Simulation summary

With HSE06, we obtain for a La5P4S(0 0 1) slab in I4/mmm (14.9 Å thick) (remark: doubtful: it includes the strain energy of another functional's geometry) an E_surf of 0.69 J m⁻².
With r2SCAN, we obtain for a substitutional Te impurity at the As site in NaRb2As in P63/mmc (1 out of 8) (remark: doubtful) a total spin moment per cell of 0.250 μ_B and a largest atomic spin magnetic moment of 0.007 μ_B.
With PBEsol, we obtain for a (10-10) film of MgSc3In2 (about 9 Å thick ({211} on the underlying cubic axes)) an average DOS within approximately ±0.2 eV of the Fermi level of 1.097 states/eV per atom.
Calculations on a ZnLa2Ca(0 0 1) slab in Immm (18.4 Å thick) with PET-OMAD-S (machine-learned potential) yield an E_surf of 1.12 J m⁻².
Calculations on a (0 0 1)-oriented surface of cadmium metagermanate (CdGeO3) in C2/c (5.3 Å thick) with mBEEF (remark: doubtful: it includes the strain energy of another functional's geometry) yield an E_surf of 0.72 J m⁻².
With r2SCAN, we obtain for a neutral Sb vacancy defect (site 2 of 5) in Ga6PSb5 in Pm (pure-element reservoirs, 24-atom supercell) a defect formation enthalpy ΔHf of 2.82 eV.
Calculations on Ag substituting for Cu (site 1 of 2) in BeCu2SnTe4 in I-4 (1 in 8) with PBE0 yield a theoretical energy gap between occupied and unoccupied states of 1.534 eV.
With PBEsol, we obtain for a CuCo2Sc4(10-11) slab in R-3m (11.2 Å thick) an E_surf of 1.69 J m⁻².
Calculations on Sn3Sc8GeN2 in Amm2 with PET-MAD-S 1.6 (machine-learned potential) yield an E_form of -1.18 eV per atom.
Calculations on Pt substituting for Co in PuCo2Si2 in Fmmm (1 in 12) with PBEsol yield a cell parameter a of 5.406 Å, a unit-cell edge length b of 5.417 Å, a lattice parameter c of 9.816 Å, an avg. dopant–NN distance (4 neighbors) of 2.377 Å and a volumetric strain based on volume per atom of 1.451 %.
With HSE06, we obtain for Ga3In2P4As in Imm2 a theoretical smallest direct gap of 1.772 eV.
Calculations on a neutral Sn vacancy (site 2 of 3) in AgIn6Au5Sn3 in P1 (30-atom cell, from the pure elements) with r²SCAN+D3(BJ)-ATM (remark: doubtful: it includes the strain energy of another functional's geometry) yield a defect formation enthalpy ΔHf of 0.61 eV.
Calculations on an InBi2SbTe6(0 1 0) slab in Imm2 (12.7 Å thick) with PBEsol (remark: doubtful: the cells may differ in a second way, such as a distortion that only some of them made, so their differences needn't come from the stated change) yield a work function of 4.41 eV.
Calculations on a substitutional Mg impurity at the In site (next to 9 In) in In8Co in P31m (1 out of 24) with vdW-DF2 yield an average DOS within approximately ±0.4 eV of the Fermi level of 0.568 states/eV per atom.
With HSE06, we obtain for W2NbZrN4 in P-6m2 an average DOS within approximately ±0.4 eV of the Fermi level of 0.185 states/eV per atom.
With HSE06, we obtain for the (100) surface of NbNi8 in I4/mmm (11.2 Å film) a magnetic moment of 0.49 μB/atom.